Simulation summary

| Crystal | Symmetry | Case | Method | Remark | E_form (EF at midgap) [eV] |
|---|---|---|---|---|---|
| α-V2Zn2O7 | C2/c | substitutional silicon impurity at the vanadium site (Si_V), at the allowed chemical potentials that minimize its formation energy | r²SCAN with HSE06 band edges | - | 1.30 |
| AlScTeO6 | P-31c | scandium antisite on the aluminum site (Sc_Al), at the allowed chemical potentials that minimize its formation energy | r²SCAN with HSE06 band edges | further charges may be stable | 0.96 |
| B1 CaS | - | substitutional manganese impurity at the calcium site (Mn_Ca), at the allowed chemical potentials that minimize its formation energy | r²SCAN with HSE06 band edges | - | 0.50 |
| ZnSr2SbP | P21/m | substitutional manganese impurity at the zinc site (Mn_Zn), at the allowed chemical potentials that minimize its formation energy | r²SCAN+rVV10 with HSE06 band edges | - | 0.74 |
| Mg4Bi2O9 | P-3c1 | substitutional nickel impurity at the magnesium site (Ni_Mg), Wyckoff position 4d (1/3, 2/3, 0.02), in equilibrium with the host's decomposition products | r²SCAN with HSE06 band edges | - | 0.62 |
| 1:2 ordered perovskite Nb2MgBa3O9 | - | substitutional lanthanum impurity at the barium site (La_Ba), Wyckoff position 1a at (0, 0, 0), chemical potentials most favourable to the defect | r²SCAN with HSE06 band edges | further charges may be stable | -1.40 |
| TbTaO4 | C2/c | W on Ta's site, in the growth that favours it most | r²SCAN with HSE06 band edges | further charges may be stable | -0.73 |
| ZrP2O7 | Pnnm | substitutional chlorine impurity at the oxygen site (Cl_O), Wyck. 8h, x/a = 0.2, y/b = 0.93, z/c = 0.27, allowed chemical potentials that minimize the defect's E_f | r²SCAN with HSE06 band edges | The perfect crystal gains by a distortion that a defect or a carrier set off in another calculation, so it is probably unstable at 0 K, and these numbers are for the undistorted form | 0.39 |
| orthorhombic BaF2 | - | substitutional oxygen impurity at the fluorine site (O_F), 4c site (0.36, 0.25, 0.43), most favorable growth conditions for this defect | r²SCAN with HSE06 band edges | - | 0.84 |
| AgAuO2 | P21/c | Gd on Ag's site, in equilibrium with the phases into which the crystal would decompose | r²SCAN with HSE06 band edges | further charges may be stable | 2.74 |
| R-Nb2O5 | - | substitutional titanium impurity at the niobium site (Ti_Nb), at the allowed chemical potentials that minimize its formation energy | r²SCAN with HSE06 band edges | further charges may be stable | 1.04 |
| Ga2GeO5 | Cmcm | gallium interstitial (Ga_i), at the allowed chemical potentials that minimize its formation energy | r²SCAN with HSE06 band edges | - | -0.41 |
| CsTa3O12Se2 | P-3m1 | substitutional tungsten impurity at the tantalum site (W_Ta), 2d position, fractional coordinates 1/3, 2/3, 0.3, growth conditions that best promote this defect | r²SCAN with HSE06 band edges | - | -0.51 |
| La6WO12 | R-3 | Nb on W's site, in the growth that favours it most | r²SCAN with HSE06 band edges | - | -0.22 |
| monoclinic Y2O3 | - | substitutional calcium impurity at the yttrium site (Ca_Y), Wyckoff position 4i (0.19, 0, 0.14), at the chemical potential limit that most favours the defect | r²SCAN with HSE06 band edges | - | -0.40 |
| Hg2AsO4F | C2/c | substitutional lanthanum impurity at the mercury site (La_Hg), 8f (0.05, 0.25, 0.49), at equilibrium with the competing phases the host would decompose into | r²SCAN with HSE06 band edges | further charges may be stable | 0.70 |
| MgCa2O3 | P-3m1 | substitutional chlorine impurity at the oxygen site (Cl_O), 2d position, fractional coordinates 1/3, 2/3, 0.85, growth conditions that best promote this defect | r²SCAN with HSE06 band edges | further charges may be stable | 0.63 |
| alpha-Ge3N4 | - | substitutional aluminum impurity at the germanium site (Al_Ge), 6c position, (x, y, z) = (0.09, 0.83, 0.3), μi fixed by equilibrium with the crystal's decomposition products | r²SCAN with HSE06 band edges | - | 0.69 |
| TiSi2O6 | C2/c | Al on Ti's site, in the growth that favours it most | r²SCAN with HSE06 band edges | - | 0.90 |
| Sr2BaO3 | P-3m1 | hydrogen interstitial (H_i), at the allowed chemical potentials that minimize its formation energy | r²SCAN with HSE06 band edges | further charges may be stable | 0.50 |
| W2Zn2SrBa3O12 | R3m | substitutional lithium impurity at the zinc site (Li_Zn), Wyckoff position 3a at (0, 0, 0.63), chemical potentials most favourable to the defect | r²SCAN with HSE06 band edges | - | -0.33 |
| Hg2SrO2Cl2 | P21/c | substitutional lithium impurity at the mercury site (Li_Hg), 4e site (0.4, 0.67, 0.37), in equilibrium with the decomposition products of the host | r²SCAN with HSE06 band edges | - | 1.18 |
| TiAs2O7 | C2/c | titanium interstitial (Ti_i), at the allowed chemical potentials that minimize its formation energy | r²SCAN with HSE06 band edges | further charges may be stable | 1.16 |
| VTaO5 | P21/c | substitutional molybdenum impurity at the vanadium site (Mo_V), 4e site at (0.35, 0.24, 0.91), most favorable growth conditions for the defect | r²SCAN with HSE06 band edges | further charges may be stable | -1.11 |
| CaTiSiO5 | C2/c | Al on Si's site, in the growth that favours it most | r²SCAN with HSE06 band edges | - | 0.61 |
| rhombohedral Bi2Se3 | R-3m | O on Se's site, site 6c at 0 0 0.21, in the growth that favours it most | r²SCAN+rVV10 with HSE06 band edges | - | 1.02 |
| 3C-AlN | - | substitutional oxygen impurity at the nitrogen site (O_N), at the allowed chemical potentials that minimize its formation energy | r²SCAN with HSE06 band edges | - | -0.59 |
| NbInO4 | C2/m | substitutional titanium impurity at the niobium site (Ti_Nb), at the allowed chemical potentials that minimize its formation energy | r²SCAN with HSE06 band edges | further charges may be stable | 0.74 |
| AgLaOTe | P4/nmm | substitutional nitrogen impurity at the oxygen site (N_O), at the allowed chemical potentials that minimize its formation energy | r²SCAN with HSE06 band edges | - | 0.90 |
| Ba4RhSbO8 | Cmmm | W on Sb's site, in the growth that favours it most | r²SCAN with HSE06 band edges | further charges may be stable | 0.00 |
| NaW2O5(AsO4) | P212121 | Mo on As's site, in the growth that favours it most | r²SCAN with HSE06 band edges | further charges may be stable | -0.43 |
| BiVO4 | Pbcn | Mo on V's site, in the growth that favours it most | r²SCAN with HSE06 band edges | further charges may be stable | -0.71 |